1. TiSi2 (Strukturbericht C54), (113) twin boundary, Mn on Ti site, in place of one titanium atom 0.5 Å off the boundary plane, one impurity atom per 0.72 nm², indexed with a < b < c: DFT (r2SCAN) (remark: not checked against measurements) segregation energy from substitutional solution in the TiSi2 bulk (negative when the solute is bound) 0.01 eV